Simulation summary

| Crystal | Case | Functional | Remark | Change in adsorption energy from the clean surface (positive if weaker) [eV] |
|---|---|---|---|---|
| Mo((CH3)3CN)2Cl2 adsorbed on Mo(110) precovered with 5.7 CH3 per nm² | 1.75 nm² cell | optB88-vdW//rev-vdW-DF2 | the same calculation in rev-vdW-DF2 missed its lab check on clean surfaces; a ligand has nearly left the adsorbed molecule; an adsorbed state may be short-lived; it may split as it lands | 2.74 |
| CH₃* on Ru(101̄5) with C5H5 preadsorbed at 1.8 nm⁻² | 1.69 nm² cell | rev-vdW-DF2 | this method missed its lab check on clean surfaces; the clean surface's cell may differ in width | -0.05 |